{"formula": "InGaZnO4 in the amorphous phase", "case": "Ga atom (bonded to 4 O; 3.67 Å from the defect) at interstitial H (charge +1; as a hydroxyl; nearest metals Ga at 2.6 Å, In at 2.6 Å, Zn at 2.6 Å, Zn at 2.9 Å and Ga at 3.2 Å)", "xc": "LAK on r2SCAN geometries", "remark": "such values missed their lab check; a learned potential made the glass; includes a lasting rearrangement of the glass; the sign means little, as η is near 1", "quadrupole coupling C_Q of ⁷¹Ga [MHz]": 15.7}